DFT results

MnPd3PtNi3 (No. 115) | DFT (r2SCAN) (remark: doubtful) | density of states within about 0.2 eV of the Fermi level: 0.879 states/eV per atom | spin polarisation near the Fermi level: -55.99 % | largest spin moment on one atom: 3.912 μB
ZnCd3Te4 (No. 221) | DFT (r2SCAN) | density of states within about 0.2 eV of the Fermi level: 0.505 states/eV per atom
SnGeAs2 (No. 122) | DFT (r2SCAN) (remark: doubtful: it relaxed to a cell whose proportions differ from the given one's by over 8%) | density of states within about 0.2 eV of the Fermi level: 0.271 states/eV per atom
Ag3BiSe4 (No. 121), ε_biax = +2.4% in the (001) plane | hybrid DFT (HSE06) | density of states within about 0.2 eV of the Fermi level: 0.214 states/eV per atom
Co2ZrSi2 (No. 139), ε_biax = +1.5% in the (100) plane | DFT (r2SCAN) | density of states within about 0.2 eV of the Fermi level: 0.446 states/eV per atom | mean in-plane stress, positive in tension: 5.363 GPa
TaHg3 (No. 187) | hybrid DFT (HSE06) | density of states within about 0.2 eV of the Fermi level: 0.433 states/eV per atom | mean Fermi velocity: 5.461 10⁵ m/s | shear modulus (Hill average): 38.15 GPa | Young's modulus (Hill average): 101.7 GPa | elastic constant C11: 155.8 GPa | elastic constant C12: 84.36 GPa
CoCu2Al4 (No. 12), (001) in-plane biaxial strain of +3%, no out-of-plane cell relaxation | DFT (PBEsol) | density of states within about 0.2 eV of the Fermi level: 0.552 states/eV per atom | energy relative to the unstrained cell: 20.32 meV/atom | mean in-plane stress, positive in tension: 7.454 GPa
CrFeH (No. 51), (100) in-plane biaxial strain of +1.5%, no out-of-plane cell relaxation | LAK | density of states within about 0.2 eV of the Fermi level: 0.735 states/eV per atom
Ta4Ti3W (No. 123) | DFT (r2SCAN) | density of states within about 0.2 eV of the Fermi level: 1.687 states/eV per atom
ZrNb3CrN5 (No. 44) | PBEsol+SOC | density of states within about 0.2 eV of the Fermi level: 0.425 states/eV per atom | largest spin moment on one atom: 2.065 μB | largest orbital moment on one atom, in size: 0.019 μB
Ti2VSi3 (Amm2), +1% biaxial strain in the (010) plane | DFT (r2SCAN) | density of states within about 0.2 eV of the Fermi level: 0.534 states/eV per atom | energy relative to the unstrained cell: 1.769 meV/atom | mean in-plane stress, positive in tension: 2.288 GPa
K2TaAlO6 (No. 225), ε = -4.5% along [001], all other strain components zero | DFT (PBEsol) | density of states within about 0.2 eV of the Fermi level: 0.595 states/eV per atom | energy relative to the unstrained cell: 26.42 meV/atom | uniaxial stress, positive in tension: -17.40 GPa
Ti5Pb (No. 65), in the unit cell of Ti5Ge | DFT (r2SCAN) | density of states within about 0.2 eV of the Fermi level: 0.997 states/eV per atom
Zn2Fe3Ge (No. 166), parallel (FM) spin order | PBEsol+SOC | density of states within about 0.2 eV of the Fermi level: 0.794 states/eV per atom | largest spin moment on one atom: 1.965 μB | largest orbital moment on one atom, in size: 0.063 μB
Gd2SbO2 (I4/mmm), on the lattice of Sc2SbO2 | DFT (r2SCAN) | density of states within about 0.2 eV of the Fermi level: 0.123 states/eV per atom | spin polarisation near the Fermi level: 0.29 % | largest spin moment on one atom: 6.740 μB
Zr2Fe2Cu (C2/c) | HISS | density of states within about 0.2 eV of the Fermi level: 0.318 states/eV per atom